[PBE+D3(BJ)] TiSSe (C2/m, no. 12): cell volume per atom = 19.4 A^3/atom
[MACE-MPA-0+D3(BJ) (machine-learned potential)] ordered InP0.5As0.25Sb0.25 (R3m, no. 160): cell volume per atom = 28.6 A^3/atom
[rSCAN] B2 rhodium aluminide (Pm-3m, no. 221), at 5 GPa: cell volume per atom = 13.0 A^3/atom
[PBEsol] NbSiC2 (P3m1), +2% biaxial strain in the (0001) plane: cell volume per atom = 12.4 A^3/atom
[GFN1-xTB (tight binding)] Ga3ScO6 (R3, no. 146): cell volume per atom = 10.1 A^3/atom
[PBEsol] ScYAl2O6 (R3, no. 146): cell volume per atom = 9.9 A^3/atom
[PET-OMat-S (machine-learned potential)] Li4AgInSn2 (R-3m), +1.5% uniaxial strain along [11-20]: cell volume per atom = 18.7 A^3/atom
[PET-OMAD-S (machine-learned potential)] ordered Ge0.75Sn0.25 (P-4m2, no. 115), -1.2% uniaxial strain along [110]: cell volume per atom = 25.5 A^3/atom